DFT results

Calculations on RbLiCdO₂ [C2/m, No. 12] (+1% equibiaxial strain in (001)) with PBEsol yield a calculated band-gap energy of 1.3 eV.

With HISS, we obtain for Z-phase TaCrN [P4/nmm, No. 129] a DOS within ~0.2 eV of E_F of 0.272 states/eV per atom, a G_VRH of 226.3 GPa, a VRH-averaged elastic modulus E of 558.0 GPa, a C11 of 745.1 GPa, a C12 of 250.6 GPa and a C13 of 154.3 GPa.

Calculations on Ti₄Fe [I4/m, No. 87] with PBEsol yield a DOS within ~0.2 eV of E_F of 1.300 states/eV per atom, a G_VRH of 53.57 GPa, a VRH-averaged elastic modulus E of 142.4 GPa, a C11 of 211.3 GPa, a C12 of 107.8 GPa and a C13 of 92.47 GPa.

Calculations on AgCu₈ [I4/mmm, No. 139] with EAM (force field) yield a G_VRH of 47.67 GPa, a VRH-averaged elastic modulus E of 128.6 GPa, a C11 of 231.7 GPa, a C12 of 80.12 GPa, a C13 of 124.9 GPa and a C33 of 156.9 GPa.

With MACE-MPA-0 (machine-learned potential), we obtain for K₃TaSeTe₃ [R3m, No. 160] a heat of formation of -0.9 eV/atom.

Calculations on Sr₂CuGa₃ [P-6m2, No. 187] with LDA (remark: doubtful: it relaxed to a cell whose proportions differ from the given one's by over 8%) yield a DOS within ~0.2 eV of E_F of 0.707 states/eV per atom.

Calculations on HfMo3S6Te2 [P3m1] with r²SCAN+D3(BJ) yield a heat of formation of -0.9 eV/atom.

Calculations on K₂LaYO₄ [P2/m, No. 10] (+3.38% shear deformation between [010] and [001]) with PBEsol yield an ε(0) of 17.